First-principles data

Within HSEsol, the (100) surface plane of La4GeSb in P2_1/m (12.2-Å-thick slab) (remark: doubtful: it includes the strain energy of another functional's geometry) is found to have a surface energy of 1.07 J/m2.

The (010) surface plane of MgCd2STe2 in Cm (4.4-Å-thick slab) was studied in r2SCAN, where its surface energy equals 0.28 J/m2.

The (010) surface plane of Cr2Pd6Ni in Fmmm (11.1-Å-thick slab) was studied in PET-OMat-S (machine-learned potential) (remark: not the ground state), where its surface energy equals 1.37 J/m2.

The (100) surface of CaAuAl in P4/nmm (6.4 Å film) was studied in r2SCAN+SOC, where its surface energy equals 1.05 J/m2.

Within PBEsol, the (110) surface of HfIrCoIn in F-43m (9.0 Å film) is found to have a surface energy of 1.82 J/m2.

Within PBEsol, the (110) surface plane of AuCu in Pm-3m (6.5-Å-thick slab) is found to have a surface energy of 1.29 J/m2.

The (100) surface plane of NaCa3Bi2H in Immm (6.9-Å-thick slab) was studied in HISS+SOC (remark: doubtful: it includes the strain energy of another functional's geometry), where its surface energy equals 0.92 J/m2.

The (10-11) surface of Ag2Cu5 in R-3m (11.5 Å film) was studied in vdW-DF2 (remark: doubtful: it includes the strain energy of another functional's geometry), where its surface energy equals 0.62 J/m2.